{"formula": "aqueous-phase [Pt(NH₃)₂(H₂O)₂]2+", "case": "square planar, S = 0", "xc": "B3LYP-D4/C-PCM with no outer waters", "platinum–nitrogen bond distance for the ammine ligand [angstrom]": 2.026, "platinum–water bond length [angstrom]": 2.090}